Simulation summary

* Sr$_6$Te$_4$SSe (space group C2/m): DFT-r2SCAN (remark: doubtful) electron effective mass 0.39 m0
* Ru$_2$CuAl$_3$ (space group Pmma), (001) slab, slab thickness = 12.6 Å: DFT (LDA) (remark: doubtful: it includes the strain energy of another functional's geometry) surface energy 1.78 J m-2
* strontium yttrate (space group I4$_1$/amd), Na replacing Sr (Na$_{\mathrm{Sr}}$), 1 out of 4: DFT-r2SCAN total magnetization of the cell 1 Bohr magnetons, largest atomic spin magnetic moment 0.112 Bohr magnetons
* LiPoO$_2$Br (space group P2$_1$/m), (001) slab, slab thickness = 14.4 Å: DFT-r2SCAN surface energy 0.83 J m-2